According to r2SCAN+U, Zn3MnO4 (Pmn21, no. 31) has an electron effective mass along a of 0.17 m_0, an electron effective mass along b of 0.17 m_0 and a conduction-band effective mass along c of 0.18 m_0.
At the r2SCAN+U shifted to the HSE06 gap level, Ba3VO5 (I4/mcm) shows a static refractive index n(0) of 1.94, a high-frequency dielectric constant of 3.77, an optical constant n at 589 nm of 1.98, a static electronic birefringence of 0.005, a birefringence at a wavelength of 589 nm of 0.001 and a direct absorption onset at α = 1 μm⁻¹ of 3.43 eV.
According to r²SCAN, AcSiBO5 (P3121) has a V/N of 12.1 Å3/atom.
According to r2SCAN+rVV10, Bi3Sb2 (Cm) has a rigidity modulus of 20.4 GPa, a modulus of elasticity of 51.7 GPa, a Poisson's ratio ν of 0.26, a mass density of 8.58 g/cm^3, a B of 33.1 GPa and a universal anisotropy index A^U of 2.5.